the reaction CHOH* → HCO* + H* on Co/Si-terminated CoSi2(110); r2SCAN+rVV10//rev-vdW-DF2 (remark: the same calculation in rev-vdW-DF2 missed its lab check); E_TS − E_IS, with the adsorbed reactant as initial state 0.53 eV
the gas-phase dissociative ionization e⁻ + TiCl4(SMe2) → TiCl3(SMe2)⁺ + Cl + 2 e⁻; B2GP-PLYP-D3(BJ)//ωB97X-D3(BJ) (remark: not checked against measurements); 0 K thermochemical threshold energy 10.39 eV
InGaZnO4 (P2/m), Pt on Ga's site, Ga and Zn ordered in rows, charge 0, spin 1/2, about Cs symmetry, nucleus: Pt with 5 O at 2.02 to 2.18 Å, part of the defect and with the most spin; HSE06 hybrid DFT (remark: transition-metal guests' couplings missed their lab check; much of the isotropic part may be the PAW potential's error; the orbital term is left out, and may be large); average of the three principal values of the ¹⁹⁵Pt hyperfine tensor 1032 MHz
hydroxylated m-HfO2(-111), OH_t = 2.3 nm⁻² and OH_br = 2.3 nm⁻² (t = terminal, br = bridging), reaction O-H* + Hf(NEtMe)4 → O-Hf(NEtMe)3* + HNEtMe (first ligand exchange), 1.31 nm² surface cell; ωB97M-V//r2SCAN+rVV10 (remark: not checked against measurements; includes a rearrangement after desorption); product desorption energy 0.03 eV
clean W(110) vs. amorphous SiO2 with 4.1 OH/nm², initial uptake of HfCl4 after the inhibitor acetylacetone (enol) (100 Pa; a layer with a one-molecule gap in each cell wherever it stays), precursor gas at 10 Pa; transition-state theory on optB88-vdW//r2SCAN+rVV10 (no better than guessing on published processes) (remark: r2SCAN+rVV10 missed its lab check on sticking probabilities; first steps on ideal surfaces, not a film's selectivity; one patch of a glass that a learned potential made; the slab has a lower form; this approach missed its lab check on selectivity; uptake on W(110) may be too high); log10 of the relative uptake rate on W(110) versus SiO2 at 150 °C 0.0; log10 of the relative uptake rate on W(110) versus SiO2 at 250 °C 0.0; log10 of the relative uptake rate on W(110) versus SiO2 at 350 °C 0.1
bare (110)-oriented tungsten surface, ordered monolayer of the sulfonic acid C4H10O3S (R-SO3H → RSO3* + ½ H2, R = butyl), 4.72 × 10¹⁴ molecules/cm², 1 per cell; rev-vdW-DF2; gauche defect count of the molecular tails 0 per cell; number of adsorbate–surface bonds averaged over the molecules 3 per molecule; average O(molecule)–W(surface) bond distance 2.24 angstrom
β-Si3N4(0001) with 6.0 Cl and 6.0 NH per nm², band of the bend of NH bonded to two Si (mixed with the antisymmetric Si-N stretch of NH bonded to two Si; 9 modes per cell), cell area 1.5 nm²; DFT (PBEsol) (remark: such values missed their lab check in r2SCAN+rVV10); ω_harm (intensity-weighted mean) 1139 1/cm
fluorosilicate glass (SiOF) with 7% F (modelled as Si36F8O68), reaction Si-F + HBr → Si-Br + HF of one molecule with one Si-F bond, at one 1.58 Å bond picked for a low product, with the attacked Si bonded to 1 F and 3 O, and the leaving F to 1 Si; rev-vdW-DF2 on r2SCAN+rVV10 geometries (remark: not checked against measurements; the glass is a bond-switching model); insertion energy of the intact molecule from the gas phase to a site beside the bond in the empty glass -0.40 eV